Relaxed structures from a DFT study of interstitial B at the Si core of the Frank partial of vacancy type in SiC (P63mc)

They can include metastable forms and reference structures, such as a clean host or a free molecule. Learned potentials proposed many of the starting structures, and made any amorphous part.

The defect in the perfect supercell (BC384Si384, charge +3), relaxed in r2SCAN:
769
Lattice="15.992 -20.1532 0 15.992 20.1532 0 0 0 12.3107" pbc="T T T"
C 15.968 -18.289 0.014
Si 17.779 -17.637 0.005
C 17.763 -15.747 0.004
Si 15.999 -15.099 -0.001
C 10.661 -13.225 0.002
C 15.993 -13.222 0.001
C 21.322 -13.229 0.001
Si 14.216 -12.586 0.001
Si 19.547 -12.595 0.001
C 8.884 -10.701 0
C 14.215 -10.699 0.001
C 19.544 -10.702 0.001
Si 10.661 -10.074 0
Si 15.992 -10.073 0.001
Si 21.32 -10.081 -0.001
C 10.661 -8.188 0
C 15.991 -8.188 0
Si 7.11 -7.559 -0.001
Si 12.438 -7.555 0
Si 17.766 -7.557 -0.001
C 7.108 -5.664 0
C 12.438 -5.662 0
C 17.767 -5.663 -0.001
Si 5.337 -5.043 -0.001
Si 10.662 -5.038 0
Si 15.989 -5.038 -0.001
C 5.333 -3.152 0.001
C 10.662 -3.15 0
C 15.991 -3.15 -0.001
Si 3.567 -2.522 0
Si 8.888 -2.52 0
Si 14.214 -2.519 0
C 3.552 -0.627 0.006
C 8.885 -0.625 0.001
C 14.216 -0.624 0
C 19.549 -0.626 -0.001
C 24.896 -0.634 0.006
Si 0.039 -0.01 0.032
Si 5.34 0 0.003
Si 10.664 -0.001 0.001
Si 15.991 -0.001 -0.001
C 5.33 1.886 0.003
C 10.662 1.888 0
C 15.993 1.888 -0.001
C 21.325 1.886 -0.001
C 26.664 1.882 0.004
Si 7.113 2.519 0.002
Si 12.44 2.518 -0.001
C 7.107 4.413 0.001
C 12.439 4.414 -0.001
C 23.101 4.411 0
C 28.43 4.426 0.003
Si 5.334 5.038 0.002
Si 10.662 5.035 -0.001
Si 21.32 5.038 -0.001
Si 26.648 5.05 0.001
C 10.661 6.926 -0.001
C 21.324 6.925 -0.001
Si 8.884 7.552 -0.001
Si 24.874 7.561 0
C 21.323 11.963 -0.001
C 30.077 -0.712 0.08
B 28.987 -1.516 0.969
C 15.112 -15.717 1.545
Si 13.329 -15.096 1.544
Si 18.662 -15.111 1.542
C 13.327 -13.221 1.542
C 18.657 -13.228 1.54
Si 11.548 -12.587 1.54
Si 16.883 -12.589 1.541
C 11.549 -10.699 1.539
C 16.88 -10.699 1.54
C 22.209 -10.703 1.538
Si 7.996 -10.076 1.538
Si 13.326 -10.072 1.54
Si 18.657 -10.076 1.539
C 7.996 -8.189 1.538
C 13.326 -8.187 1.539
C 18.656 -8.189 1.538
C 23.984 -8.193 1.536
Si 9.774 -7.556 1.539
Si 15.102 -7.555 1.539
Si 20.43 -7.561 1.538
Si 25.755 -7.576 1.535
C 9.773 -5.663 1.539
C 15.103 -5.662 1.538
C 20.432 -5.665 1.537
C 25.757 -5.672 1.534
Si 23.97 -5.053 1.535
Si 7.999 -5.04 1.539
Si 13.326 -5.038 1.539
Si 18.651 -5.04 1.538
C 2.671 -3.153 1.541
C 7.997 -3.151 1.539
C 18.656 -3.151 1.537
C 23.98 -3.157 1.536
C 13.326 -3.15 1.538
C 29.282 -3.011 1.474
Si 6.226 -2.52 1.54
Si 11.551 -2.519 1.539
Si 16.876 -2.519 1.538
Si 22.193 -2.523 1.537
C 27.672 -0.712 1.466
C 6.219 -0.626 1.542
C 11.55 -0.625 1.539
C 16.882 -0.625 1.538
C 22.219 -0.628 1.537
Si 2.687 0.005 1.546
Si 8.002 -0.001 1.54
Si 13.328 -0.001 1.539
Si 18.655 -0.001 1.537
Si 23.984 0.003 1.534
C 2.664 1.887 1.546
C 7.996 1.887 1.54
C 13.327 1.888 1.538
C 18.659 1.887 1.537
C 23.993 1.884 1.538
Si 4.452 2.522 1.542
Si 9.776 2.518 1.539
Si 15.103 2.518 1.538
Si 20.43 2.52 1.537
Si 25.758 2.523 1.537
C 4.442 4.413 1.541
C 9.773 4.413 1.538
C 15.104 4.414 1.537
C 20.435 4.413 1.538
C 25.769 4.409 1.541
Si 7.998 5.036 1.539
Si 13.327 5.035 1.538
Si 18.655 5.037 1.537
Si 23.984 5.04 1.539
C 7.996 6.926 1.539
C 13.327 6.927 1.537
C 18.658 6.926 1.537
C 23.989 6.924 1.539
Si 6.219 7.555 1.539
Si 11.55 7.552 1.537
Si 16.881 7.554 1.537
Si 22.21 7.557 1.538
C 11.549 9.453 1.536
C 16.881 9.453 1.536
C 22.212 9.451 1.538
Si 7.992 10.068 1.537
Si 13.326 10.065 1.535
Si 18.66 10.07 1.538
C 13.325 11.969 1.532
C 18.659 11.963 1.538
Si 15.102 12.584 1.534
Si 20.44 12.591 1.538
C 15.093 14.515 1.53
C 20.436 14.489 1.539
Si 13.313 15.057 1.512
Si 18.668 15.106 1.539
Si 15.148 -17.581 1.556
Si 27.358 -2.662 1.56
C 0.882 -0.632 1.56
C 29.327 1.996 1.556
Si 16.908 17.628 1.55
Si 29.429 0.235 1.731
C 16.004 -18.248 3.091
Si 17.79 -17.618 3.09
C 17.773 -15.733 3.084
Si 16.003 -15.096 3.09
C 10.66 -13.222 3.079
C 15.994 -13.219 3.082
C 21.322 -13.228 3.079
Si 14.217 -12.585 3.082
Si 19.547 -12.594 3.079
C 8.884 -10.701 3.077
C 14.215 -10.698 3.079
C 19.544 -10.702 3.078
Si 10.661 -10.073 3.078
Si 15.992 -10.073 3.079
Si 21.32 -10.081 3.078
C 10.661 -8.188 3.078
C 15.991 -8.187 3.078
C 21.32 -8.191 3.076
Si 7.11 -7.559 3.077
Si 12.438 -7.555 3.078
Si 17.766 -7.557 3.077
Si 23.093 -7.567 3.076
C 7.108 -5.664 3.078
C 12.438 -5.662 3.078
C 17.767 -5.663 3.077
C 23.095 -5.668 3.076
Si 26.628 -5.085 3.085
Si 5.337 -5.042 3.078
Si 10.662 -5.038 3.078
Si 15.989 -5.038 3.077
Si 21.312 -5.044 3.076
C 5.333 -3.151 3.079
C 10.662 -3.15 3.078
C 15.991 -3.15 3.077
C 21.319 -3.153 3.076
C 26.617 -3.182 3.119
Si 3.567 -2.521 3.082
Si 8.888 -2.519 3.078
Si 14.214 -2.519 3.077
Si 19.537 -2.52 3.076
Si 24.832 -2.532 3.086
C 3.554 -0.626 3.084
C 8.885 -0.625 3.079
C 14.216 -0.624 3.077
C 19.549 -0.626 3.075
C 24.904 -0.638 3.062
Si 0.057 0.031 3.119
Si 5.341 0.001 3.081
Si 10.664 -0.001 3.078
Si 15.991 -0.001 3.077
Si 21.319 0 3.075
Si 26.657 -0.012 3.118
C 5.331 1.888 3.081
C 10.662 1.888 3.078
C 15.993 1.888 3.076
C 21.325 1.886 3.075
C 26.675 1.863 3.062
Si 7.113 2.52 3.079
Si 12.44 2.518 3.077
Si 17.767 2.519 3.076
Si 23.094 2.521 3.076
Si 28.419 2.572 3.123
C 7.108 4.413 3.078
C 12.439 4.414 3.076
C 17.77 4.414 3.076
C 23.101 4.411 3.076
C 28.429 4.435 3.089
Si 5.334 5.039 3.08
Si 10.662 5.035 3.077
Si 15.991 5.036 3.076
Si 21.319 5.038 3.076
Si 26.647 5.054 3.08
C 10.662 6.926 3.076
C 15.992 6.927 3.075
C 21.324 6.925 3.076
Si 8.885 7.553 3.077
Si 14.215 7.553 3.075
Si 19.546 7.555 3.076
Si 24.873 7.562 3.078
C 8.884 9.452 3.076
C 14.215 9.454 3.074
C 19.547 9.451 3.076
Si 10.66 10.067 3.076
Si 15.993 10.071 3.074
Si 21.325 10.073 3.076
C 10.661 11.968 3.075
C 15.99 11.971 3.071
C 21.323 11.963 3.077
Si 12.437 12.583 3.071
Si 17.772 12.591 3.075
C 12.436 14.514 3.061
C 17.763 14.494 3.073
Si 15.994 15.108 3.081
C 15.984 17.011 3.069
Si 14.25 17.678 3.13
C 30.248 -0.574 3.152
Si 15.115 -17.612 4.636
C 15.105 -15.73 4.623
Si 13.331 -15.095 4.631
Si 18.665 -15.108 4.623
C 13.327 -13.219 4.621
C 18.658 -13.225 4.62
Si 11.548 -12.588 4.619
Si 16.884 -12.588 4.622
C 11.549 -10.699 4.617
C 16.88 -10.698 4.619
C 22.209 -10.703 4.616
Si 7.996 -10.076 4.616
Si 13.326 -10.072 4.618
Si 18.657 -10.076 4.618
C 7.996 -8.189 4.616
C 13.326 -8.187 4.617
C 18.656 -8.189 4.616
C 23.984 -8.193 4.614
Si 9.774 -7.556 4.617
Si 15.102 -7.555 4.617
Si 20.43 -7.561 4.616
Si 25.757 -7.575 4.618
C 9.773 -5.663 4.616
C 15.103 -5.662 4.616
C 20.431 -5.665 4.615
C 25.757 -5.675 4.62
Si 23.973 -5.052 4.617
Si 7.999 -5.04 4.617
Si 13.326 -5.038 4.616
Si 18.651 -5.04 4.615
C 2.665 -3.152 4.614
C 7.997 -3.151 4.617
C 18.656 -3.151 4.615
C 23.977 -3.157 4.621
C 13.326 -3.15 4.616
C 29.316 -3.142 4.601
Si 6.226 -2.52 4.618
Si 11.551 -2.519 4.617
Si 16.876 -2.519 4.616
Si 22.195 -2.523 4.617
Si 27.538 -2.527 4.637
C 0.904 -0.621 4.64
C 6.219 -0.625 4.62
C 11.55 -0.624 4.617
C 16.882 -0.625 4.615
C 22.22 -0.628 4.609
C 27.56 -0.633 4.617
Si 2.688 0.006 4.631
Si 8.001 0 4.618
Si 13.327 -0.001 4.616
Si 18.655 -0.001 4.614
Si 23.987 0.001 4.617
C 2.671 1.89 4.625
C 7.996 1.888 4.618
C 13.327 1.888 4.616
C 18.659 1.887 4.614
C 23.993 1.882 4.611
C 29.322 1.904 4.634
Si 4.453 2.524 4.622
Si 9.776 2.518 4.617
Si 15.103 2.518 4.615
Si 20.431 2.52 4.614
Si 25.759 2.516 4.62
C 4.444 4.415 4.62
C 9.773 4.413 4.616
C 15.104 4.414 4.615
C 20.435 4.413 4.615
C 25.77 4.405 4.613
Si 7.998 5.036 4.617
Si 13.327 5.035 4.615
Si 18.655 5.037 4.615
Si 23.985 5.039 4.615
C 7.996 6.926 4.616
C 13.327 6.927 4.614
C 18.658 6.926 4.615
C 23.99 6.923 4.616
Si 6.22 7.555 4.617
Si 11.55 7.552 4.615
Si 16.881 7.555 4.614
Si 22.21 7.557 4.616
C 11.55 9.452 4.614
C 16.88 9.454 4.612
C 22.212 9.45 4.615
Si 7.993 10.068 4.616
Si 13.326 10.069 4.612
Si 18.659 10.072 4.614
C 13.325 11.97 4.608
C 18.657 11.965 4.613
Si 15.105 12.589 4.614
Si 20.437 12.592 4.615
C 15.102 14.493 4.611
C 20.433 14.489 4.614
Si 13.333 15.107 4.612
Si 18.663 15.109 4.616
Si 16.896 17.638 4.628
Si 29.324 0.031 4.684
C 15.992 11.965 6.15
Si 12.435 12.586 6.149
C 12.436 14.492 6.141
C 15.995 -18.262 6.166
Si 17.779 -17.626 6.164
C 17.77 -15.737 6.16
Si 15.999 -15.105 6.164
C 10.661 -13.228 6.155
C 15.993 -13.223 6.16
C 21.323 -13.228 6.157
Si 14.217 -12.587 6.16
Si 19.548 -12.594 6.158
C 8.884 -10.702 6.155
C 14.215 -10.698 6.157
C 19.545 -10.701 6.157
Si 10.661 -10.074 6.156
Si 15.992 -10.073 6.157
Si 21.32 -10.08 6.155
C 10.661 -8.188 6.155
C 15.991 -8.187 6.156
C 21.32 -8.191 6.154
Si 7.11 -7.559 6.154
Si 12.438 -7.555 6.156
Si 17.766 -7.557 6.155
Si 23.093 -7.566 6.154
C 7.107 -5.664 6.154
C 12.438 -5.662 6.155
C 17.767 -5.663 6.154
C 23.095 -5.668 6.153
Si 26.647 -5.052 6.154
Si 5.335 -5.042 6.154
Si 10.662 -5.038 6.155
Si 15.989 -5.038 6.155
Si 21.313 -5.043 6.154
C 5.332 -3.152 6.155
C 10.662 -3.15 6.155
C 15.991 -3.15 6.154
C 21.319 -3.153 6.154
C 26.65 -3.156 6.156
Si 3.564 -2.52 6.157
Si 8.888 -2.519 6.156
Si 14.214 -2.519 6.155
Si 19.538 -2.52 6.154
Si 24.865 -2.524 6.156
C 3.558 -0.626 6.166
C 8.884 -0.625 6.157
C 14.216 -0.624 6.155
C 19.549 -0.626 6.152
C 24.879 -0.629 6.151
C 30.215 -0.622 6.187
Si 0.014 0.01 6.177
Si 5.341 0.001 6.161
Si 10.664 -0.001 6.156
Si 15.992 -0.001 6.154
Si 21.319 0 6.152
Si 26.643 0.004 6.161
C 5.332 1.888 6.16
C 10.662 1.888 6.156
C 15.993 1.888 6.154
C 21.325 1.886 6.152
C 26.657 1.886 6.155
Si 7.113 2.519 6.158
Si 12.44 2.518 6.155
Si 17.768 2.519 6.154
Si 23.095 2.521 6.154
Si 28.427 2.536 6.174
C 7.108 4.413 6.156
C 12.439 4.414 6.154
C 17.77 4.413 6.154
C 23.102 4.411 6.154
C 28.432 4.419 6.164
Si 5.335 5.039 6.158
Si 10.662 5.035 6.155
Si 15.992 5.035 6.154
Si 21.32 5.038 6.154
Si 26.652 5.044 6.158
C 10.661 6.925 6.154
C 15.993 6.927 6.153
C 21.324 6.925 6.154
Si 8.884 7.553 6.155
Si 14.216 7.553 6.152
Si 19.546 7.555 6.153
Si 24.875 7.56 6.155
C 8.884 9.45 6.154
C 14.215 9.453 6.15
C 19.546 9.451 6.152
Si 10.66 10.066 6.154
Si 15.993 10.07 6.151
Si 21.324 10.074 6.154
C 10.661 11.961 6.152
C 21.323 11.963 6.153
Si 17.772 12.59 6.152
C 17.768 14.49 6.152
Si 15.999 15.107 6.153
C 15.992 17.004 6.152
Si 14.225 17.636 6.16
Si 15.108 -17.624 7.703
C 15.104 -15.738 7.7
Si 13.33 -15.105 7.701
Si 18.663 -15.111 7.698
C 13.327 -13.225 7.698
C 18.657 -13.227 7.697
Si 11.549 -12.591 7.695
Si 16.883 -12.591 7.698
C 11.549 -10.701 7.695
C 16.88 -10.7 7.696
C 22.21 -10.703 7.694
Si 7.996 -10.077 7.693
Si 13.326 -10.073 7.696
Si 18.656 -10.077 7.695
C 7.996 -8.19 7.693
C 13.326 -8.188 7.695
C 18.655 -8.189 7.694
C 23.985 -8.192 7.691
Si 9.774 -7.557 7.694
Si 15.102 -7.555 7.695
Si 20.429 -7.561 7.693
Si 25.758 -7.57 7.689
C 9.773 -5.663 7.694
C 15.102 -5.662 7.694
C 20.431 -5.665 7.692
C 25.761 -5.669 7.687
Si 7.999 -5.04 7.693
Si 13.326 -5.038 7.694
Si 18.651 -5.04 7.693
Si 23.978 -5.048 7.69
C 2.668 -3.152 7.693
C 7.997 -3.151 7.694
C 18.655 -3.151 7.693
C 23.986 -3.156 7.69
C 29.316 -3.155 7.679
C 13.326 -3.15 7.694
Si 6.226 -2.52 7.694
Si 11.551 -2.519 7.694
Si 16.876 -2.519 7.693
Si 22.201 -2.522 7.691
Si 27.538 -2.525 7.689
C 0.889 -0.626 7.711
C 6.218 -0.626 7.7
C 11.55 -0.624 7.695
C 16.883 -0.625 7.693
C 22.21 -0.628 7.69
C 27.543 -0.63 7.688
Si 2.674 0.003 7.703
Si 8 -0.001 7.697
Si 13.328 -0.001 7.694
Si 18.656 -0.001 7.692
Si 23.976 0 7.689
Si 29.312 0.008 7.713
C 2.666 1.887 7.701
C 7.996 1.887 7.697
C 13.328 1.888 7.694
C 18.66 1.887 7.692
C 23.989 1.885 7.692
C 29.32 1.888 7.707
Si 4.449 2.522 7.698
Si 9.776 2.518 7.695
Si 15.104 2.518 7.693
Si 20.432 2.519 7.692
Si 25.756 2.526 7.693
C 4.442 4.413 7.697
C 9.773 4.413 7.694
C 15.104 4.414 7.693
C 20.436 4.412 7.693
C 25.766 4.413 7.695
Si 7.998 5.035 7.695
Si 13.327 5.035 7.693
Si 18.656 5.036 7.692
Si 23.985 5.041 7.694
C 7.996 6.925 7.694
C 13.327 6.926 7.692
C 18.658 6.925 7.692
C 23.988 6.925 7.694
Si 6.22 7.555 7.695
Si 11.55 7.551 7.692
Si 16.881 7.553 7.691
Si 22.21 7.557 7.693
C 11.55 9.449 7.691
C 16.881 9.451 7.69
C 22.211 9.451 7.692
Si 7.993 10.069 7.693
Si 13.326 10.066 7.689
Si 18.659 10.071 7.691
C 13.326 11.962 7.686
C 18.658 11.963 7.691
Si 15.104 12.585 7.688
Si 20.438 12.592 7.692
C 15.103 14.488 7.687
C 20.435 14.489 7.693
Si 13.328 15.1 7.681
Si 18.665 15.108 7.691
Si 16.894 17.632 7.69
C 15.991 -18.268 9.243
Si 17.775 -17.629 9.237
C 17.768 -15.741 9.237
Si 15.997 -15.109 9.237
C 10.662 -13.228 9.234
C 15.992 -13.227 9.237
C 21.322 -13.229 9.235
Si 14.217 -12.588 9.235
Si 19.547 -12.596 9.235
C 8.884 -10.702 9.232
C 14.215 -10.699 9.234
C 19.544 -10.703 9.234
Si 10.661 -10.075 9.233
Si 15.992 -10.073 9.234
Si 21.32 -10.081 9.233
C 10.661 -8.189 9.233
C 15.991 -8.188 9.233
C 21.32 -8.191 9.232
Si 7.11 -7.559 9.232
Si 12.438 -7.555 9.233
Si 17.766 -7.557 9.233
Si 23.092 -7.566 9.229
C 7.109 -5.664 9.232
C 12.438 -5.662 9.233
C 17.767 -5.663 9.232
C 23.094 -5.667 9.227
Si 26.644 -5.057 9.221
Si 5.337 -5.043 9.231
Si 10.662 -5.038 9.233
Si 15.989 -5.038 9.232
Si 21.313 -5.043 9.23
C 5.334 -3.152 9.232
C 10.662 -3.15 9.233
C 15.991 -3.15 9.232
C 21.319 -3.153 9.229
C 26.649 -3.161 9.227
Si 3.568 -2.522 9.229
Si 8.888 -2.52 9.233
Si 14.214 -2.519 9.233
Si 19.538 -2.52 9.231
Si 24.862 -2.525 9.226
C 3.547 -0.627 9.243
C 8.885 -0.625 9.235
C 14.216 -0.624 9.233
C 19.548 -0.626 9.232
C 24.871 -0.63 9.226
Si 0.002 0.006 9.242
Si 5.336 0 9.239
Si 10.664 -0.001 9.234
Si 15.992 -0.001 9.232
Si 21.319 0 9.23
Si 26.631 0.003 9.206
C 5.329 1.886 9.238
C 10.662 1.888 9.233
C 15.993 1.888 9.232
C 21.325 1.886 9.232
C 26.653 1.885 9.232
Si 7.112 2.519 9.235
Si 12.44 2.518 9.233
Si 17.768 2.519 9.232
Si 23.094 2.521 9.23
Si 28.424 2.529 9.233
C 7.107 4.412 9.234
C 12.439 4.414 9.232
C 17.77 4.413 9.231
C 23.102 4.412 9.233
C 28.432 4.413 9.24
Si 5.333 5.038 9.235
Si 10.662 5.034 9.232
Si 15.992 5.035 9.231
Si 21.32 5.038 9.232
Si 26.652 5.044 9.234
C 10.661 6.925 9.232
C 15.993 6.926 9.231
C 21.324 6.925 9.232
Si 8.884 7.552 9.232
Si 14.215 7.552 9.23
Si 19.546 7.555 9.231
Si 24.875 7.56 9.233
C 8.883 9.449 9.232
C 14.215 9.452 9.229
C 19.546 9.45 9.23
Si 10.659 10.064 9.229
Si 15.993 10.067 9.228
Si 21.324 10.073 9.231
C 10.659 11.958 9.227
C 15.993 11.961 9.227
C 21.323 11.963 9.231
Si 12.433 12.577 9.221
Si 17.773 12.587 9.229
C 12.432 14.479 9.215
C 17.771 14.487 9.23
Si 16.001 15.1 9.221
C 15.996 16.997 9.227
Si 14.227 17.624 9.198
C 30.205 -0.632 9.264
C 29.319 -3.18 10.73
Si 27.527 -2.536 10.749
C 27.526 -0.636 10.744
Si 29.268 0.018 10.748
Si 13.327 15.071 10.738
Si 16.915 17.622 10.745
Si 15.106 -17.628 10.773
C 15.103 -15.743 10.78
Si 13.33 -15.101 10.773
Si 18.661 -15.114 10.774
C 13.328 -13.224 10.774
C 18.656 -13.229 10.775
Si 11.549 -12.59 10.772
Si 16.883 -12.59 10.773
C 11.549 -10.701 10.772
C 16.88 -10.7 10.773
C 22.209 -10.704 10.772
Si 7.996 -10.077 10.771
Si 13.326 -10.072 10.773
Si 18.656 -10.076 10.772
C 7.996 -8.189 10.771
C 13.326 -8.188 10.772
C 18.655 -8.189 10.771
C 23.983 -8.194 10.768
Si 9.774 -7.557 10.771
Si 15.102 -7.555 10.772
Si 20.43 -7.561 10.77
Si 25.755 -7.576 10.762
C 9.773 -5.663 10.772
C 15.103 -5.662 10.771
C 20.432 -5.665 10.769
C 25.755 -5.676 10.757
Si 23.972 -5.051 10.764
Si 7.999 -5.04 10.771
Si 13.326 -5.038 10.772
Si 18.652 -5.04 10.77
C 2.677 -3.156 10.768
C 7.997 -3.151 10.772
C 18.656 -3.151 10.77
C 23.977 -3.156 10.762
C 13.326 -3.15 10.771
Si 6.226 -2.521 10.772
Si 11.551 -2.519 10.772
Si 16.877 -2.519 10.771
Si 22.195 -2.523 10.766
C 0.864 -0.637 10.793
C 6.219 -0.626 10.775
C 11.55 -0.625 10.772
C 16.882 -0.625 10.771
C 22.217 -0.628 10.773
Si 2.673 0.002 10.782
Si 8.001 -0.001 10.774
Si 13.328 -0.001 10.771
Si 18.655 -0.001 10.771
Si 23.982 0.002 10.763
C 2.66 1.883 10.778
C 7.996 1.887 10.774
C 13.328 1.888 10.771
C 18.659 1.887 10.771
C 23.991 1.884 10.772
C 29.317 1.882 10.787
Si 4.449 2.52 10.776
Si 9.776 2.518 10.772
Si 15.104 2.518 10.771
Si 20.431 2.52 10.77
Si 25.756 2.526 10.764
C 4.44 4.411 10.775
C 9.773 4.413 10.772
C 15.104 4.414 10.77
C 20.436 4.412 10.771
C 25.767 4.411 10.775
Si 7.998 5.035 10.773
Si 13.327 5.034 10.771
Si 18.656 5.037 10.77
Si 23.984 5.041 10.772
C 7.996 6.925 10.772
C 13.327 6.926 10.77
C 18.658 6.926 10.77
C 23.989 6.925 10.772
Si 6.22 7.554 10.773
Si 11.55 7.551 10.77
Si 16.881 7.554 10.77
Si 22.21 7.557 10.771
C 11.549 9.45 10.769
C 16.881 9.453 10.769
C 22.212 9.451 10.77
Si 7.992 10.067 10.77
Si 13.326 10.065 10.767
Si 18.66 10.069 10.769
C 13.325 11.964 10.765
C 18.659 11.961 10.768
Si 15.107 12.578 10.763
Si 20.44 12.59 10.77
C 15.105 14.482 10.763
C 20.438 14.487 10.77
Si 18.67 15.103 10.765
Si 14.327 17.492 12.166
C 21.32 -8.191 12.309
Si 23.092 -7.567 12.307
C 23.095 -5.667 12.306
Si 26.624 -5.083 12.293
Si 21.312 -5.044 12.308
C 21.319 -3.153 12.308
C 26.617 -3.18 12.289
Si 19.538 -2.52 12.309
Si 24.834 -2.53 12.297
Si 21.319 0 12.309
Si 26.647 0.017 12.251
Si 17.767 2.519 12.309
Si 23.094 2.522 12.309
Si 28.418 2.556 12.296
C 17.77 4.414 12.309
Si 15.991 5.035 12.309
C 15.992 6.927 12.309
Si 14.216 7.552 12.308
Si 19.546 7.555 12.309
C 8.883 9.45 12.309
C 14.215 9.453 12.307
C 19.547 9.451 12.309
Si 10.659 10.065 12.307
Si 15.993 10.068 12.308
Si 21.324 10.073 12.309
C 10.658 11.964 12.305
C 15.992 11.969 12.308
Si 12.433 12.574 12.301
Si 17.779 12.581 12.308
C 12.428 14.498 12.292
C 17.779 14.48 12.308
Si 16.016 15.07 12.295
C 16.047 16.973 12.302
